Simulation summary

According to DFT-PBEsol, rhombohedral perovskite BiAlO3 has a bulk modulus B0 of 140 GPa. According to DFT-PBE, the WSi3C4 (11-20) surface in P3m1, #156 (4.7 Å thick) has a mean NN distance of 1.838 Å, a z_max − z_min of the slab's atomic positions of 3.280 Å and a smallest interatomic separation of 1.772 Å. At the DFT-PBE level, the Al(Hf) defect (site 2 of 2) in SnHf2SiO8 in Pmmm, #47 (substitution level 1/6) (remark: doubtful: the moment doesn't fit the electron count, so bands are partly filled on this k-mesh) shows a total magnetic moment per cell of 0.861 Bohr magnetons and a largest atomic spin magnetic moment of 0.064 Bohr magnetons. At the PBE+D3(BJ) level, Sn substituting for Sb in SbSI in Pnma (1 in 8) shows an a of 8.444 Å, a unit cell dimension b of 4.033 Å, a c-axis lattice parameter of 10.16 Å, a doped-site bond distance d_avg, averaged over the 3 nearest neighbours of 2.669 Å and an atomic volume change ΔΩ/Ω0 of 0.037 %. According to EAM (force field), AgCuAl2 in P4mm, #99 has a cell volume per atom of 15.6 A^3/atom. At the DFT-PBEsol level, a thin (100)-oriented layer of TaNb (film thickness ~10 Å, {100}-oriented with respect to the parent cubic axes, Ti in place of the outermost Nb) shows an electron work function of 3.55 eV. According to HSE03, an isolated sheet of Zr2Sn2S4Te3Se (remark: doubtful: this k-mesh is coarse for a metal) has an electron work function of 5.13 eV. At the DFT-PBEsol level, α-quartz GeO2 in P3121 shows a ΔEf of -1.70 eV per atom. Measurements on GeO2 (P3121) find a formation enthalpy of -551 kJ/mol (hexagonal, 298 K). At the DFT-PBE level, the (111) surface of C in Fd-3m (10.3 Å film, hydrogen-capped) shows an E_vac − E_CBM of 0.82 eV. According to MACE-MPA-0 (machine-learned potential), the NbAs (110) surface in I4_1md, #109 (4.8 Å thick) has a surface formation energy of 1.42 J m-2. According to rev-vdW-DF2, PtPdTe4 in P2_1/c, #14 has a computed HOMO-LUMO energy gap ΔEHL of 0.000 eV. According to SCAN, the I(Se) defect (site 1 of 3) in a sheet of As2Se3 (x_I = 16.7%) has a largest atomic spin magnetic moment of 0.335 Bohr magnetons. According to DFT-PBE, the TaNbGa6 (010) surface in C2/m, #12 (3.8 Å thick) has an electron work function of 4.23 eV. At the DFT-PBE level, the Cd2STe (11-20) surface in P3m1, #156 (4.3 Å thick) shows an ionisation energy of 5.77 eV. At the PBE+D3 level, wurtzite SiC shows a computed VBM–CBM gap of 2.27 eV. Experiment gives SiC (P63mc) a band gap of 3.3 eV (2H). At the AM05 level, AlB2-type TaB2 (remark: doubtful) shows an electronic DOS in a window of about ±0.4 eV centered on the Fermi energy of 0.318 states/eV per atom.